First-principles data

Formula  Space group  Method  Remark  Highest zone-center phonon [cm-1]
YVIr2Sb2  #31  PET-MAD-S 1.6 (machine-learned potential)  without LO-TO splitting  283